bare (0001) face of ruthenium, reaction HfCp(NMe2)3 → Hf(C5H5)(NMe2)2* + NMe2* (HfCp(NMe2)3 = (cyclopentadienyl)tris(dimethylamido)hafnium) at a full inhibitor layer of butyl(dimethylamino)dimethylsilane (bound by SiMe2(nBu)(NMe2) → SiC8H20N* + ½ H2; 1.9 per nm²), supercell area of 1.57 nm² / r2SCAN+rVV10 (remark: not checked against measurements; a product has no bond to the surface, and might desorb; other bonds change too; the inhibitors move aside, over an unknown barrier) / reaction energy before product desorption, relative to the separated reactants: 0.70 eV
amorphous SiO2 surface with an OH density of 4.1 nm⁻², dicobalt hexacarbonyl tert-butylacetylene adsorbed on a full inhibitor layer of (dimethylamino)trimethylsilane (bound by SiMe3(NMe2) + H* → SiC3H9* + C2H7N; 2.8 per nm²), less one molecule per cell,, in-plane cell area 1.45 nm², pressure of the gas 10 Pa / transition-state theory on optB88-vdW//r2SCAN+rVV10 (remark: not checked against measurements; one patch of a glass that a learned potential made; the slab has a lower form; with estimated vibrations) / base-10 logarithm of the equilibrium fractional coverage of the intact adsorbate at 250 °C, without reactions: -4.5
bare Cu(111), Co(CO)3(NO) adsorbed on a full inhibitor layer of butanethiol (bound by BuSH → C4H9S* + ½ H2; 6.1 per nm²), 1.48 nm² cell / optB88-vdW//r2SCAN+rVV10 (remark: not checked against measurements) / non-dissociative adsorption energy (negative if bound): -0.44 eV
clean TiSi2(001) with the C54 structure, reaction Hf(NMe2)4 → C8H23HfN4* + H* (by C-H scission; Hf(NMe2)4 = tetrakis(dimethylamido)hafnium) at a full inhibitor layer of butylphosphonic acid (bound by BuPO3H2 → PC4H10O3* + H*; 3.8 per nm²), in-plane cell area 1.57 nm², pressure of the gas 10 Pa / transition-state theory on optB88-vdW//r2SCAN+rVV10 (remark: not checked against measurements; an unconfirmed saddle; the slab has a lower form; with estimated vibrations) / decadic logarithm of the rate coefficient in s⁻¹ for reaction out of the adsorbed state at 250 °C: -6.2
amorphous HfO2 surface with an OH density of 6.7 nm⁻², trimethylgallium adsorbed on a full inhibitor layer of butanethiol (bound by BuSH + OH* → C4H9S* + H2O; 3.3 per nm²), supercell area of 1.19 nm² / optB88-vdW//r2SCAN+rVV10 (remark: not checked against measurements; one patch of a glass that a learned potential made) / non-dissociative adsorption energy (negative if bound): -1.03 eV
rutile SnO2(110) terminated by 4.7 terminal and 4.7 bridging OH groups per nm², reaction O-H* + MoO2Cl2 → O-MoO2Cl* + HCl, supercell area of 1.29 nm² / r2SCAN+rVV10 (remark: sensitive to the slab's thickness) / transition-state Bader charge of the reacting O atom: -1.19 e / transition-state Bader charge of the reacting H atom: 0.47 e / transition-state Bader charge of the reacting Mo atom: 2.64 e / transition-state Bader charge of the reacting Cl atom: -0.51 e
amorphous Si3N4 bearing 4.3 NH2 and 4.3 NH nm⁻² compared with amorphous SiO2 bearing 4.1 OH nm⁻², initial uptake of bis(2,4-dimethylpentadienyl)ruthenium with no inhibitor, under 10 Pa of precursor / transition-state theory on optB88-vdW//r2SCAN+rVV10 (no better than guessing on published processes) (remark: r2SCAN+rVV10 missed its lab check on sticking probabilities; first steps on ideal surfaces, not a film's selectivity; one patch of a glass that a learned potential made; the limits are for a further step that takes 1 s or no time; the slab has a lower form; this approach missed its lab check on selectivity; uptake on Si3N4 may be too high; uptake on SiO2 is rough) / lower end of the estimated range of log10 of the Si3N4 versus SiO2 uptake-rate ratio at 150 °C: -6.8 / upper estimate of the log10 relative uptake rate, Si3N4 versus SiO2, at 150 °C: -0.8
hydroxylated m-ZrO2(-111) surface (4.5 bridging OH/nm²), reaction Mo(cht)(CO)3 → Mo(cht)(CO)2* + CO (Mo(cht)(CO)3 = tricarbonyl(cycloheptatriene)molybdenum), in-plane cell area 1.33 nm², pressure of the gas 10 Pa / transition-state theory on HSE06-D3(BJ)//r2SCAN+rVV10 (remark: r2SCAN+rVV10 missed its lab check on sticking probabilities; a lower, reacted state exists; includes a rearrangement of the surface; the saddle may be that of another motion; with estimated vibrations) / log10 of the net turnover frequency in s⁻¹ at 150 °C, neglecting competing reactions: -10.9 / log10 of the net turnover frequency in s⁻¹ at 250 °C, neglecting competing reactions: -9.2 / log10 of the net turnover frequency in s⁻¹ at 350 °C, neglecting competing reactions: -8.0 / log10 of the net turnover frequency in s⁻¹ at 450 °C, neglecting competing reactions: -7.2
bare W(110), reaction Mo(cht)(CO)3 → Mo(cht)(CO)2* + CO* (Mo(cht)(CO)3 = tricarbonyl(cycloheptatriene)molybdenum) at a full inhibitor layer of 3-hexyne (bound by hexyne → C6H9* + ½ H2; 3.4 per nm²), less one molecule per cell,, 1.48 nm² cell, gas at 10 Pa / transition-state theory on rev-vdW-DF2//r2SCAN+rVV10 (remark: not checked against measurements; a spectator ligand has slipped on or left its metal; from a constrained structure, not a true saddle; the rate leaves out the wait in a deeper state, so may be far too fast; the top may be a constrained point on the way into the layer; with estimated vibrations) / common logarithm of the rate coefficient for the reverse process (per second) at 250 °C: -8.1
non-crystalline Si3N4 with 4.3 surface NH2 and 4.3 surface NH per square nanometer, bis(ethylcyclopentadienyl)ruthenium adsorbed on a full inhibitor layer of pinacolborane (bound by HBpin + H* → BC6H12O2* + H2; 1.7 per nm²), supercell area of 1.16 nm² / ωB97M-V//r2SCAN+rVV10 (remark: not checked against measurements; one patch of a glass that a learned potential made; the slab has a lower form) / non-dissociative adsorption energy (negative if bound): -0.90 eV
Si0.5Ge0.5(100)(2×1) at 1 ML Cl coverage (one Cl on each dimer atom), reaction Cl* + PH2(tBu) → PH(tBu)* + HCl (PH2(tBu) = (tert-butyl)phosphine), supercell area of 1.22 nm² / rev-vdW-DF2//r2SCAN+rVV10 (remark: not checked against measurements; one random arrangement of the alloy) / energy of the separated products relative to the separated reactants: 0.09 eV
bare (110) face of molybdenum, reaction MoF6 → MoF6* (between the inhibitors) at a full inhibitor layer of butanal (bound by butanal → C4H7O* + ½ H2; 5.9 per nm²), less one molecule per cell,, supercell area of 1.54 nm² / optB88-vdW//r2SCAN+rVV10 (remark: not checked against measurements; the adsorbed precursor is ionized, so this holds only at about one per cell; the top may be a constrained point on the way into the layer) / reaction barrier from the adsorbed state: 0.64 eV